First-principles data

When N$_4$Ta$_2$VW (P3m1, no. 156) (-1.2% biaxial strain in the (0001) plane) is calculated with r²SCAN, the density of states within about 0.2 eV of the Fermi energy is 0.233 states/eV per atom, the energy difference ΔE with respect to the unstrained lattice is 7.400 meV per atom and the mean in-plane stress (negative in compression) is -9.640 GPa.

When delta-CW (-1.5% biaxial strain in the (11-20) plane) is calculated with r²SCAN+SOC, the density of states within about 0.2 eV of the Fermi energy is 0.137 states/eV per atom, the energy difference ΔE with respect to the unstrained lattice is 13.81 meV per atom and the mean in-plane stress (negative in compression) is -14.23 GPa.

We ran WC on Sc4Co2Cu (R-3m) and found that its density of states within about 0.2 eV of the Fermi energy is 0.705 states/eV per atom.

When Co$_3$CuNi$_4$ (P4/mmm, no. 123) is calculated with r²SCAN, the density of states within about 0.2 eV of the Fermi energy is 0.763 states/eV per atom, the near-E$_F$ spin polarization is -59.30 % and the highest spin moment of any atom is 1.994 μB.